Calculated properties

We ran DFT-r2SCAN on Ga2GeS [No. 122] and found that its electron density of states mass is 0.089 m_e, its effective density of conduction states at 300 K is 6.7e+17 per cm³, its distance to the next conduction band is 0.76 eV, its hole mass is 0.75 m_e, its hole density of states mass is 1.8 m_e and its effective density of valence states at 300 K is 6.3e+19 per cm³.

When AuInSnS3 [No. 63] is calculated with DFT-r2SCAN, the electron density of states mass is 0.91 m_e, the effective density of conduction states at 300 K is 2.2e+19 per cm³, the distance to the next conduction band is 0.26 eV, the hole mass is 0.47 m_e, the hole density of states mass is 0.85 m_e and the effective density of valence states at 300 K is 2e+19 per cm³.

When Rb3PuO4(OH)2·H2O [No. 14] is calculated with DFT-r2SCAN, the electron density of states mass is 19 m_e, the effective density of conduction states at 300 K is 2.1e+21 per cm³, the distance to the next conduction band of its spin is 0.00 eV, the distance to the conduction bottom of the other spin is 0.07 eV, the hole density of states mass is 20 m_e and the effective density of valence states at 300 K is 2.2e+21 per cm³.

We ran r2SCAN+rVV10 on Li2LaBiSe4 [No. 10] and found that its electron density of states mass is 0.56 m_e, its effective density of conduction states at 300 K is 1.1e+19 per cm³, its distance to the next conduction band is 0.65 eV, its hole mass is 0.39 m_e, its hole density of states mass is 0.47 m_e and its effective density of valence states at 300 K is 8.1e+18 per cm³.

When KFe2O4(O2) [No. 2] is calculated with r2SCAN+U, the electron density of states mass is 7.5 m_e, the effective density of conduction states at 300 K is 5.1e+20 per cm³, the distance to the next conduction band of its spin is 0.04 eV, the hole mass is 9.6 m_e, the hole density of states mass is 12 m_e and the effective density of valence states at 300 K is 1.1e+21 per cm³.

When Ba2LaZn2TaO8 [No. 123] is calculated with DFT-r2SCAN, the electron density of states mass is 1.1 m_e, the effective density of conduction states at 300 K is 2.8e+19 per cm³, the distance to the next conduction band is 1.11 eV, the hole mass is 0.85 m_e, the hole density of states mass is 1.7 m_e and the effective density of valence states at 300 K is 5.5e+19 per cm³.

We ran DFT-r2SCAN on Y3VO7 [No. 20] and found that its electron density of states mass is 2.3 m_e, its effective density of conduction states at 300 K is 8.8e+19 per cm³, its distance to the next conduction band is 0.09 eV, its hole mass is 1.8 m_e, its hole density of states mass is 2.0 m_e and its effective density of valence states at 300 K is 7e+19 per cm³.

When CsK2AgO [No. 123] is calculated with r2SCAN+rVV10, the electron density of states mass is 0.44 m_e, the effective density of conduction states at 300 K is 7.3e+18 per cm³, the distance to the next conduction band is 2.49 eV, the hole mass is 1.2 m_e, the hole density of states mass is 4.1 m_e and the effective density of valence states at 300 K is 2.1e+20 per cm³.

When CsPbRhF6 [No. 74] is calculated with DFT-r2SCAN, the electron density of states mass is 8.0 m_e, the effective density of conduction states at 300 K is 5.7e+20 per cm³, the distance to the next conduction band is 0.98 eV, the hole mass is 2.2 m_e, the hole density of states mass is 2.0 m_e and the effective density of valence states at 300 K is 7.1e+19 per cm³.

When V2O3F2 [No. 2] is calculated with r2SCAN+U, the electron density of states mass is 4.0 m_e, the effective density of conduction states at 300 K is 2e+20 per cm³, the distance to the next conduction band of its spin is 0.31 eV, the distance to the conduction bottom of the other spin is 0.87 eV, the hole mass is 5.4 m_e and the hole density of states mass is 5.4 m_e.

When Rb2Na2TeS [No. 99] is calculated with r2SCAN+rVV10, the electron density of states mass is 0.28 m_e, the effective density of conduction states at 300 K is 3.6e+18 per cm³, the distance to the next conduction band is 1.03 eV, the hole mass is 1.5 m_e, the hole density of states mass is 4.6 m_e and the effective density of valence states at 300 K is 2.5e+20 per cm³.

We ran r2SCAN+rVV10 on Rb2CeY2S6 [C2/m] and found that its electron density of states mass is 35 m_e, its effective density of conduction states at 300 K is 5.3e+21 per cm³, its distance to the next conduction band is 0.15 eV, its hole mass is 1.9 m_e, its hole density of states mass is 5.4 m_e and its effective density of valence states at 300 K is 3.1e+20 per cm³.